{"formula": "Fr3PaTe8", "sg": "I-42m", "xc": "r2SCAN+rVV10", "atomic volume [A^3/atom]": 45.3}
{"formula": "IrAl3", "sg": "Cmcm, No. 63", "xc": "r²SCAN", "atomic volume [A^3/atom]": 14.9}
{"formula": "La5Ga2P", "sg": "Pnma, No. 62", "xc": "r²SCAN", "atomic volume [A^3/atom]": 29.9}
{"formula": "Al2PuCmO6", "sg": "Cm, No. 8", "xc": "r2SCAN+U", "atomic volume [A^3/atom]": 10.6}
{"formula": "Y2CuAg3", "sg": "P4mm, No. 99", "xc": "r²SCAN", "atomic volume [A^3/atom]": 20.3}
{"formula": "Na2MgBr4", "sg": "Cmmm, No. 65", "xc": "r2SCAN+rVV10", "atomic volume [A^3/atom]": 27.6}
{"formula": "Cs2RbGe2Cl7", "sg": "C2/m", "xc": "r2SCAN+rVV10", "atomic volume [A^3/atom]": 31.7}
{"formula": "Cs2RbNbTe4", "sg": "I-42m, No. 121", "xc": "r2SCAN+rVV10", "atomic volume [A^3/atom]": 45.0}